alpha-Zr [P63/mmc], r2SCAN structure by r2SCAN with spin–orbit coupling -> ballistic-limit conductance per cross-sectional area, current crossing the (0001) plane 0.587 ×10¹⁵ S/m², ballistic-limit conductance per cross-sectional area, current crossing the (10-10) plane 0.468 ×10¹⁵ S/m², ballistic-limit conductance per cross-sectional area, current crossing the (11-20) plane 0.483 ×10¹⁵ S/m², ballistic-limit conductance per cross-sectional area, current crossing the (10-11) plane 0.507 ×10¹⁵ S/m²
monoclinic Ga2O3, substitutional Y impurity at the Ga site (Y(Ga)), at the 4i position with 6 O nearest neighbours at 2.00 Å on average by r2SCAN (remark: this charge state isn't settled) -> d_NN(Y–O) at q = +1 2.14 angstrom, Y off-site displacement, q = +1 0.23 angstrom
reaction of the silicon oxynitride model cluster Si(OSiH3)2(OH)-NHSiH3 with aqueous HF2⁻ to break the Si–N bond, plus 3 explicit H2O, etchant conc. 1 M, proceeding associatively by ωB97M-V/SMD//B3LYP-D4 (remark: this method missed its lab check; a lower path may exist; ωB97M-V's Si-N barriers are far below those from measured etch rates) -> ΔG‡(25 °C, largest rise from reactants or any earlier minimum) 55.4 kJ mol⁻¹, log10(k_Eyring/s⁻¹) per bond at 25 °C with 1 mol/L etchant 3.1, Eyring log(k_2/M⁻¹ s⁻¹) per bond at 25 °C and infinite dilution 3.1
substitutional Si at the Hf site in an amorphous HfO2 stack between W(110) electrodes with 6.2 extra O/nm², in the a-HfO2 dielectric, 3.2 Å from the terminating plane of the electrode at interface 1, first shell of 7 O, density per area 8.8×10¹³ cm⁻² by HSE06 (remark: one site in one model; includes a wider rearrangement of the stack; only its sign was checked against measurements) -> electron barrier shift (positive for an increase in effective work function) 0.02 eV